compound & case & method & remark & result \\
\hline
gaseous TaI3 & name: tantalum triiodide & ωB97M-V//ωB97X-D3(BJ) & not checked against measurements; probably a little low, as the bonds to iodine come out too short & vertical photodetachment energy of the anion 2.12 eV \\
SiH$_3$ adsorbed on (CH$_3$)$_3$CN-precovered Mo(110) with 1.7 (CH$_3$)$_3$CN per nm² & A = 1.75 nm² & r²SCAN+rVV10//rev-vdW-DF2 & the same calculation in rev-vdW-DF2 missed its lab check on clean surfaces; an adsorbed state may be short-lived & ΔE$_{form}$ (ref. SiH$_4$(g) and H$_2$(g)) -2.44 eV \\
F on O's site in amorphous InGaZnO4 of low density (5.24 g/cm³) & at an O site originally bonded to Ga at 1.82 Å, Ga at 1.89 Å, Zn at 2.03 Å & HSE06 (relaxed in HSE06) & a learned potential made the glass; not checked against measurements; one site in one model; includes a lasting rearrangement of the glass & E$_c$ − ε(-1/+1) -0.42 eV \\
Ir-site Cl at the [1-10] symmetric tilt Σ3 (111) grain boundary in CsCl-type IrAl & one impurity atom per 0.62 nm² & DFT (r2SCAN) & not checked against measurements; the solute relaxes over 1 Å off that site & solute binding energy at the most stable site relative to a substitutional site in bulk IrAl, negative if bound -2.96 eV \\
five-coordinate site of α-AlF$_3$(01-12) & reaction AlI* + 2 F* → Al vacancy + AlF2I(g) at a top Al atom (originally bonded to 5 F), cell area 1.92 nm² & HSE06-D3(BJ)//r²SCAN+rVV10 & not checked against measurements; a state may be metastable & energy cost of releasing the etch product from the surface into the gas phase 4.50 eV \\
bcc W(110) slab with one S adsorbate atom per surface supercell & surface unit cell of area 114 Å² & LAK + Boltzmann transport & the same calculation in r2SCAN missed its lab check & diffuse scattering fraction 1 - p (0 for specular scattering) 0.172; current-direction-averaged slope of film resistivity versus inverse thickness per surface, thick-film limit 2.80 μΩ cm nm; dρ/d(1/t) per surface in the thick-film limit, J ∥ [001] 3.33 μΩ cm nm; dρ/d(1/t) per surface in the thick-film limit, J ∥ [1-10] 2.28 μΩ cm nm; diffuse scattering cross section per defect 16.3 Å²; defect contribution to resistivity times film thickness, relative to the clean surface and normalized to 1 defect/nm² 2.67 μΩ cm nm \\
TiN(100) surface carrying 11.2 adsorbed bromine atoms per nm², with no adsorbates beforehand & removal of one surface atom as TiBr4(g), cell area 0.71 nm² & rev-vdW-DF2//r²SCAN+rVV10 & not checked against measurements; a rebuilt layer, which a real surface needn't reach; an upper bound & E$_{rem}$, lowest value among the sites found, any ligands sourced from the surface 0.35 eV \\
trivalent Si center back-bonded to two N atoms and one O atom near the Si(001)/Si$_4$O$_5$N$_2$ interface & 4.1 Å into the amorphous Si4O5N2 from interface 1, total charge 0, reaction: Si-H + H′2 → Si-H′ + HH′ & HISS & one path at one site in one model; not checked against measurements & initial-state energy relative to the isolated neutral passivated site and gas-phase H$_2$ 0.10 eV; E$_{TS}$ − [E(neutral passivated site) + E(H$_2$, gas)] 2.15 eV; relative energy of the final state (zero = neutral passivated site alone + H$_2$ gas) -1.01 eV \\